Calculated properties

Task: estimate the PBEsol+DMFT result for Ni3InSnSe2 (R-3m).
Answer: largest paramagnetic-state d-shell local moment at long times 0.065 Bohr magnetons, max. d-shell μ_inst 0.979 Bohr magnetons and quasiparticle mass renormalisation 1.231